Crystal & Symmetry & Case & Method & Result \\
\hline
Al$_{31}$Co & Pm$\bar{3}$m, #221 & (100) face, spin-unpolarized & r²SCAN & γ$_{surf}$ 1.09 J/m² \\
LiRh3Zn4 & I4/mmm & - & r²SCAN & E$_{form}$ -0.47 eV atom⁻¹ \\